Simulation summary

formula  space group  theory  normalized volume derivative of the magnetic moment, (V/M)(dM/dV)  bulk modulus B [GPa]
LaSi  Cmcm  r2SCAN meta-GGA  7.28  65.0